Calculated properties

PtTeS/Mo$_{x}$W$_{1-x}$Te$_{2}$ (x = 0.25) bilayer; r2SCAN+rVV10 with HSE06 band edges (remark: unreliable, as it has next to no gap); conduction band offset ΔE$_{c}$ (positive if lower in the bottom layer): -1.13 eV
cubic CdSe (110)/orthorhombic Rb$_{2}$S$_{3}$ (100); r2SCAN+rVV10 with HSE06 band edges; valence band offset ΔE$_{v}$ (positive if lower in the substrate): -0.317 eV; conduction band offset ΔE$_{c}$ (positive if lower in the substrate): -1.32 eV
corundum-structured Al$_{2}$O$_{3}$ (11−20)/Rh (001) interface; r2SCAN+rVV10 (remark: this method failed a lab check: a work of adhesion's change between two substrates); interfacial work of separation: 1.67 J/m²; interfacial work of adhesion (bounded above by 2γ of the metal): 1.67 J/m²; contact angle (CA): 117 °
HfMn6Sn6 (space group P6/mmm); r²SCAN; enthalpy of formation: -0.1 eV/atom
trigonal Se (10-10)/cubic Si (100), fit 4; r2SCAN+rVV10 with HSE06 band edges; valence band offset ΔE$_{v}$ (positive if lower in the substrate): 0.448 eV; conduction band offset ΔE$_{c}$ (positive if lower in the substrate): 0.908 eV
cubic TiRe (110) contact to tetragonal LaSF (001); r2SCAN+rVV10 with HSE06 band edges (remark: this method failed a lab check: a barrier's change between two metals on one substrate); n-type Schottky barrier height: -0.0742 eV; p-type Schottky barrier height: 2.43 eV
cubic Al (100) contact to orthorhombic RuSb$_{2}$ (010), fit 4; r2SCAN+rVV10 with HSE06 band edges (remark: this method failed a lab check: a barrier's change between two metals on one substrate); n-type Schottky barrier height: -0.105 eV; p-type Schottky barrier height: 0.627 eV
hexagonal Co (10-11) on a tetragonal CdSnAs$_{2}$ (110) substrate; r2SCAN+rVV10 (remark: this method failed a lab check: work of separation); interfacial work of separation: 2.15 J/m²
cubic Au (111) on a rhombohedral PtCoO$_{2}$ (0001) substrate, fit 3; r2SCAN+rVV10; interfacial work of separation: 3.85 J/m²; minimum interfacial distance: 2.57 Å; contact potential difference V$_{CPD}$: -0.0148 eV
Ta (110)/single-layer ZrNCl contact; r2SCAN+rVV10 with HSE06 band edges (remark: this method failed a lab check: a barrier's change between two contacts, against spectra); n-type Schottky barrier height: -0.0304 eV; p-type Schottky barrier height: 2.91 eV
P42/ncm AuI(001) on Pnma SrCaGe(100); r2SCAN+rVV10 with HSE06 band edges; valence band offset ΔE$_{v}$ (positive if lower in the substrate): -0.0170 eV; conduction band offset ΔE$_{c}$ (positive if lower in the substrate): 1.23 eV
rhombohedral NaHoS$_{2}$ (10-14)/cubic KI (100); r2SCAN+rVV10 with HSE06 band edges (remark: 4f levels left out); valence band offset ΔE$_{v}$ (positive if lower in the substrate): 0.617 eV; conduction band offset ΔE$_{c}$ (positive if lower in the substrate): -0.984 eV
TiNBr on WSi2N4; r2SCAN+rVV10 (remark: unreliable, as it has next to no gap); binding energy between the layers: 15.9 meV/Å^2; vertical distance between the layers: 3.38 Å; potential step due to the interface dipole: 0.515 eV
rhombohedral Ba$_{2}$BiSbO$_{6}$ (10-14) on a tetragonal CuGaSe$_{2}$ (101) substrate; r2SCAN+rVV10; interfacial work of separation: 0.743 J/m²; minimum interfacial distance: 1.80 Å; interface dipole potential step ΔV: -1.02 eV
cubic Cu (111) on a hexagonal Tc (0001) substrate; r2SCAN+rVV10; interfacial work of separation: 3.80 J/m²; minimum interfacial distance: 2.51 Å; contact potential difference V$_{CPD}$: 0.346 eV
tetragonal WO$_{3}$ (001) on a tetragonal Cu$_{2}$ZnSnS$_{4}$ (100) substrate; r2SCAN+rVV10; minimum interfacial distance: 1.94 Å